Computed values

When Al grown at 240 K and 0.5 ML/s on Al(100) under a strain of −2% is calculated with PBE barriers and bonds in kinetic Monte Carlo, the log10 of the islands per cm² is 13.39 and the seed left bare at 1 ML is 12.8 %.
We ran PBE barriers and bonds in kinetic Monte Carlo on Rh on Rh(100), at 520 K and 0.03 ML/s and found that its log10 of the islands per cm² is 12.66 and its seed left bare at 1 ML is 13.8 %.
We ran PBE barriers and bonds in kinetic Monte Carlo on Pd grown at 400 K and 0.001 ML/s on Pd(100) under a strain of +2% and found that its log10 of the islands per cm² is 12.17 and its seed left bare at 1 ML is 6.71 %.
We ran PBE barriers and bonds in kinetic Monte Carlo on the Cu/Rh(100) system at a growth temperature of 350 K and a deposition flux of 0.001 monolayers/s and found that its log10 of the islands per cm² is 11.96 and its seed left bare at 1 ML is 9.05 %.